{"formula": "tetragonal RbLiCdSe2", "sg": "I-4m2", "xc": "r2SCAN", "mean atomic volume [Å^3/atom]": 27.1}
{"formula": "HgBeSe2", "sg": "I-42d", "xc": "r2SCAN", "density [g/cc]": 6.82, "formation energy with respect to competing phases [meV per atom]": 30, "E_coh per atom [eV atom⁻¹]": 2.90}
{"formula": "orthorhombic RuSi2", "sg": "Cmce", "xc": "G0W0 with spin-orbit coupling", "theoretical band-gap energy [eV]": 1.02}
{"formula": "monoclinic Zr2Cu7", "sg": "C2/m", "xc": "r2SCAN", "mean atomic volume [Å^3/atom]": 13.8}
{"formula": "tetragonal ordered CuIn0.5Al0.5Te2", "sg": "I-4", "xc": "r²SCAN+rVV10", "mean linear thermal expansion coefficient at 300 K within the full quasi-harmonic approximation (r2SCAN) [10⁻⁶/K]": 9.1, "fraction of the positive contribution to thermal expansion canceled by modes with negative Grüneisen parameters at 300 K (r2SCAN) [%]": 14}
{"formula": "tetragonal SrTa2Os2", "sg": "I4/mmm", "xc": "r2SCAN", "magnetic moment per atom [μB/atom]": 0.00}
{"formula": "rhombohedral KLaTe2", "sg": "R-3m", "xc": "G0W0 with spin-orbit coupling", "theoretical band-gap energy [eV]": 2.48}
{"formula": "cubic ZrV2O7", "sg": "Pa-3", "xc": "r²SCAN+U", "heat of formation [eV atom⁻¹]": -2.79}
{"formula": "thortveitite-type In2Si2O7", "case": "(1 1 0) face", "xc": "r²SCAN+rVV10", "ionisation energy [eV]": 7.61}
{"formula": "CsAuCl4", "sg": "C2/c", "xc": "rev-vdW-DF2", "heat of formation [eV atom⁻¹]": -1.11}
{"formula": "rhombohedral Co4ZnSi3", "sg": "R3", "xc": "r2SCAN", "charge-current spin polarization P_j (majority spin positive) [%]": 58, "ħω_p (minimum over directions) [eV]": 1.36, "maximum plasma frequency over all directions [eV]": 1.55, "ρ_0λ [10⁻¹⁶ Ω m²]": 58.6, "ρλ figure of merit along the optimum axis [10⁻¹⁶ Ω m²]": 45.6, "ρ × λ (worst-case axis) [10⁻¹⁶ Ω m²]": 68.2}
{"formula": "tetragonal Pd2Ge", "sg": "I4/mmm", "case": "(1 1 1) face", "xc": "r2SCAN", "surface energy γ [J/m^2]": 1.14}
{"formula": "Ca2MnTiO6", "sg": "P21/c", "xc": "Boltzmann equation in r²SCAN+U", "off-diagonal share of the phonon thermal conductivity at 300 K in an r2SCAN+U BTE calculation [%]": 12.49, "mean fractional linewidth ⟨Γ/ω⟩ at T = 300 K from the r2SCAN+U phonon Boltzmann equation [%]": 1.97}
{"formula": "monoclinic CaSeO3", "sg": "P21/c", "case": "temperature: 300, mass of: Se, mass: 179.7", "xc": "Boltzmann equation in r²SCAN, with Se's mass set to 179.7", "directionally averaged κ_L at 300 K from the r2SCAN phonon BTE with one element's mass altered [W/mK]": 2.74, "lattice thermal conductivity along the most conductive direction at 300 K (BTE, r2SCAN, atomic mass of one element changed) [W/mK]": 3.19, "lattice thermal conductivity along the least conductive direction at 300 K (BTE, r2SCAN, one element's atomic mass modified) [W/mK]": 1.97, "r2SCAN-BTE phonon thermal conductivity anisotropy factor (highest/lowest direction) at 300 K after changing the atomic mass of one element": 1.62, "isotopically pure average lattice thermal conductivity at 300 K (r2SCAN, BTE, one element's mass changed) [W/mK]": 2.77, "mean fractional linewidth ⟨Γ/ω⟩ at T = 300 K from the phonon BTE (r2SCAN, one element assigned a different mass) [%]": 3.02}
{"formula": "Sc2OsPb", "sg": "Fm-3m", "xc": "r2SCAN", "heat of formation [eV atom⁻¹]": -0.29}
{"formula": "AgMg2AlTe4", "sg": "I-4", "xc": "r2SCAN", "theoretical band-gap energy [eV]": 2.16}
{"formula": "rhombohedral Bi3SbSe6", "sg": "R3m", "xc": "r²SCAN+rVV10", "theoretical band-gap energy [eV]": 0.48}
{"formula": "ZnInPS", "sg": "R3m", "xc": "Boltzmann equation in r²SCAN+rVV10", "ratio of coherence conductivity κ_c to total lattice thermal conductivity κ_L at 300 K (BTE with the r2SCAN functional) [%]": 0.48, "anisotropy factor κ_lat(max)/κ_lat(min) at T = 300 K from the BTE with the r2SCAN meta-GGA": 1.16, "lowest directional κ_L at 300 K (r2SCAN, phonon BTE) [W/mK]": 14.68, "mean relative spectral width of the phonon modes at 300 K from Boltzmann transport theory at the r²SCAN level [%]": 1.93, "directionally averaged lattice thermal conductivity κ_L at 300 K from the r2SCAN phonon BTE [W/mK]": 15.47}
{"formula": "orthorhombic TaW", "sg": "Cmmm", "case": "(0 1 0) face", "xc": "r²SCAN+rVV10", "WF [eV]": 4.97}
{"formula": "InNbO3", "sg": "R-3", "xc": "ensemble Monte Carlo (on r²SCAN's valleys corrected by HSE06)", "remark": "with couplings borrowed from higher states", "maximum electron drift velocity [10⁷ cm/s]": 0.53, "applied field needed to bring electrons to 90% of their highest drift velocity [kV/cm]": 1600, "electron mobility parallel to the electric field (Monte Carlo) [cm2/V·s]": 8, "mean electron energy ⟨E⟩ (F = 300 kV/cm) [eV]": 0.048, "average electron transit velocity for the first 50 nm traveled in a 300 kV/cm field [10⁷ cm/s]": 0.20, "electron v_d (300 kV/cm) [10⁷ cm/s]": 0.20}
{"formula": "InTe-II", "measured": "bulk modulus = 69.7 GPa (6-coordinate)", "xc": "PBEsol", "B_0 [GPa]": 49}
{"formula": "orthorhombic Ta3AlC", "sg": "Cmcm", "xc": "r2SCAN", "magnetic moment per atom [μB/atom]": 0.00}
{"formula": "zincblende BeS", "xc": "DD-r²SCANH", "minimum direct energy gap less the fundamental gap with the dielectric-dependent hybrid DD-r²SCANH [eV]": 2.79}
{"formula": "tetragonal NaCaBi2", "sg": "P4/mmm", "xc": "r²SCAN, with independent particles", "Im(ñ) of the film at 365 nm": 1.57, "film n at 365 nm": 2.09}
{"formula": "monoclinic Mg3FeO4", "sg": "C2/m", "xc": "r²SCAN+U", "shear modulus G [GPa]": 113, "E [GPa]": 277}
{"formula": "Ba2GeAs2", "sg": "P21/c", "xc": "r2SCAN", "optical dielectric constant calculated with r2SCAN": 9.98}
{"formula": "Ba6CeO8", "sg": "Fm-3m", "xc": "r2SCAN", "magnetic moment per atom [μB/atom]": 0.00}
{"formula": "rhombohedral ordered Cd0.5Zn0.5Se0.5S0.5", "sg": "R3m", "xc": "r²SCAN+rVV10", "κ_L along a at 300 K (BTE, r2SCAN) [W/mK]": 10.07, "b-axis lattice thermal conductivity at 300 K from the Boltzmann transport equation with r2SCAN [W/mK]": 10.07, "lattice thermal conductivity along the c axis at 300 K (BTE, r2SCAN) [W/mK]": 8.50, "phonon mean-free-path at a normalised accumulated thermal conductivity of 0.5 at 300 K (Peierls–Boltzmann equation, r²SCAN) [nm]": 90.2, "isotope-pure κ_ph at T = 300 K, averaged over directions (BTE, r2SCAN) [W/mK]": 9.91, "r2SCAN BTE 4ph share of heat-carrying phonon scattering at T = 300 K [%]": 24.0}
{"formula": "trigonal Sb4AsTe7", "sg": "P-3m1", "xc": "optB86b-vdW", "density [g/cc]": 6.42, "formation energy with respect to competing phases [meV per atom]": 36, "total density of states (TDOS) at E_F [per eV per atom]": 0.48}
{"formula": "triclinic SrGeO3", "sg": "P-1", "case": "temperature: 300", "xc": "HSE06", "maximum directional lattice thermal conductivity κ_lat at T = 300 K (BTE with HSE06 force constants) [W/mK]": 2.21, "directionally averaged lattice thermal conductivity κ_L of the isotopically pure crystal at 300 K from the HSE06 phonon BTE [W/mK]": 1.84, "relative weight of the four-phonon channel in the scattering of phonons that carry heat, from HSE06-based Boltzmann transport at 300 K [%]": 7.3, "thermal-conductivity-weighted median phonon mean free path at 300 K from HSE06 BTE calculations [nm]": 23.7, "κ_L along a at 300 K (HSE06, BTE) [W/mK]": 1.70, "κ_ph,b (300 K, HSE06 BTE) [W/mK]": 1.81}
{"formula": "rhombohedral ordered Mg0.5Hg0.5O", "sg": "R-3m", "xc": "r²SCANh", "ε_∞": 4.57, "wavenumber of the lowest optical phonon at the Γ point [1/cm]": 137, "frequency of the highest optical mode at the Γ point (LO–TO splitting included) [1/cm]": 763}
{"formula": "orthorhombic VMn2Ge3", "sg": "Cmmm", "case": "(0 4 1) face", "xc": "r2SCAN", "surface energy γ [J/m^2]": 1.39}